Computed values

rev-vdW-DF2 predicts that the (110) surface of Ti3Ir (Fm-3m) (11.0 Å film) has a work function Φ of 4.39 eV.

r2SCAN predicts that the (110) surface of NiAl4 (I4/mmm) (5.9 Å film) has a work function Φ of 4.53 eV.